W3Mo6MnCr2 in Imm2 was studied in r2SCAN+rVV10, where its calculated VBM–CBM gap equals 0.00 eV.